DFT results

PBEsol on HSE06 geometries predicts that the Si-H pair (Si_In–H_i) in InP (charge +1, spin 1/2, about C3v symmetry, nucleus: H with 1 P at 1.58 Å and 1 Si at 1.75 Å, part of the defect, 1.58 Å from the atom with the most spin) (remark: this charge is never the stable one) has an isotropic hyperfine constant a of the ¹H nucleus of -30.8 MHz, a ¹H anisotropic hyperfine constant b (A∥ = a + 2b) of 22.0 MHz and a spin density integrated over the atom's Voronoi cell of 0.141 electrons.
DD-PBE0 on HSE06 geometries predicts that the H-H pair (H_i–H_i) in theta-Al2O3 (charge +1, spin 1/2, about C1 symmetry, nucleus: H with 1 O at 1.55 Å, part of the defect and with the most spin) (remark: this charge is never the stable one) has an isotropic hyperfine constant a of the ¹H nucleus of 1007 MHz, a ¹H anisotropic hyperfine constant b (A∥ = a + 2b) of 7.62 MHz and a spin density integrated over the atom's Voronoi cell of 0.561 electrons.